Calculated properties

## diamond-cubic germanium (Fd-3m, No. 227), vacancy neighboring a S substitutional (VGe–SGe), at the measured lattice, charge +1, spin 1/2, about Cs symmetry, nucleus: Ge with 4 Ge at 2.44 to 2.47 Å, 4.19 Å from the atom with the most spin, mean of 2 alike
DD-PBE0 on HSE06 geometries results
remark: probably depends on the cell's size; sensitive to the k-mesh
Voronoi spin population of the atom: 0.035 electrons

## wurtzite aluminium nitride, Y on the Al site neighboring Ga on the Al site (YAl–GaAl), charge +1, spin 1/2, about C1 symmetry, nucleus: Ga with 4 N at 1.90 to 1.97 Å, part of the defect, 1.97 Å from the atom with the most spin
HSE06 results
remark: the isotropic part lacks core polarization
⁶⁹Ga isotropic hyperfine coupling: -95.3 MHz
axial hyperfine coupling constant b of ⁶⁹Ga (with A∥ = a + 2b): 2.66 MHz

## cubic yttrium(III) oxide (Ia-3, No. 206), N on the O site neighboring N on the O site (NO–NO), charge +1, spin 1/2, about C2 symmetry, nucleus: O with 4 Y at 2.23 to 2.34 Å, 4.63 Å from the atom with the most spin, mean of 4 alike
HSE06 results
smallest-magnitude principal value of the ¹⁷O hyperfine tensor: -1.67 MHz
¹⁷O HFC principal value A<sub>ii</sub> (second largest in magnitude): -1.73 MHz
¹⁷O principal hyperfine coupling constant (largest in magnitude): -3.89 MHz
core spin-polarisation contribution to A<sub>iso</sub>(¹⁷O): 0.54 MHz

## monoclinic zirconium oxide (P2<sub>1</sub>/c, No. 14), O self-interstitial neighboring Ti on the Zr site (O<sub>i</sub>–Ti<sub>Zr</sub>), charge -1, spin 1/2, about C1 symmetry, nucleus: Ti with 7 O at 1.84 to 2.61 Å, part of the defect, 3.64 Å from the atom with the most spin
HSE06 results
remark: transition-metal guests' couplings missed their lab check; this charge is never the stable one
principal value of A(⁴⁷Ti) with the smallest magnitude: -0.03 MHz
intermediate-magnitude principal value of the ⁴⁷Ti hyperfine tensor: -0.10 MHz
largest-magnitude principal value of the ⁴⁷Ti hyperfine tensor: -0.27 MHz
core-polarization (CP) term of the ⁴⁷Ti contact hyperfine interaction: -0.06 MHz

## Pca2_1 Hf<sub>0.5</sub>Zr<sub>0.5</sub>O<sub>2</sub>(001) ferroelectric capacitor with Rh(001) electrodes under short-circuit boundary conditions, 8 cation planes thick, ordered alloy, fcc Rh strained to fit the film, abrupt single-domain model, polarization counted from cubic fluorite
TASK on r2SCAN+rVV10 geometries results
remark: the same calculation in HSE06 missed its lab check; the electrode is strained by up to 6.2%; an electrode reconstructed
n-type Schottky barrier with polarisation pointing away from the interface: 2.54 eV
Schottky barrier for electrons Φ<sub>Bn</sub> (P toward the contact): 3.27 eV
hole Schottky barrier height with polarization pointing away from the interface: 2.80 eV
hole barrier height for polarization directed toward the interface: 2.07 eV

## SiH3N(C(CH3)(NCH(CH3)2))(CH(CH3)2) adsorbed on Cu(111)
rev-vdW-DF2 results
remark: a lower, chelated state may have been missed
shortest N–Cu bond length between adsorbate and surface: 2.09 angstrom
shortest Si–Cu bond length between adsorbate and surface: 2.34 angstrom
shortest H–Cu bond length between adsorbate and surface: 1.65 angstrom
longest C-C bond length in the adsorbate: 1.53 angstrom
d<sub>max</sub>(C-N) within the adsorbate: 1.51 angstrom
internal N-Si bond length of the adsorbate: 1.81 angstrom

## R3m InGaZnO<sub>4</sub> with 2.78% of the O atoms replaced by I (1.4×10²¹ cm⁻³), crystal with Ga and Zn in separate layers, periodic array of neutral dopants, site beside 1 Ga and 3 Zn, at the undoped r2SCAN lattice, no spin-orbit coupling
HSE06 on r2SCAN geometries results
remark: not checked against measurements
ratio of free-electron concentration to dopant concentration: 1
theoretical bandgap of the undoped material: 2.995 eV

## Si(001) with an overlayer of Al<sub>2</sub>O<sub>3</sub>, O atom (bonded to 3 Al at 1.79 to 1.85 Å; 2.3 Å from the defect's centre; 2.7 Å into the amorphous Al2O3 from the interface) at an O vacancy (charge +2; 2.8 Å into the amorphous Al2O3 from the interface) in a stack
HSE06 ΔSCF results
remark: atoms' shifts narrowly missed their lab check; one small model of the interface; includes a wider rearrangement of the stack
O 1s binding energy shift with respect to the same atom without the defect: 1.73 eV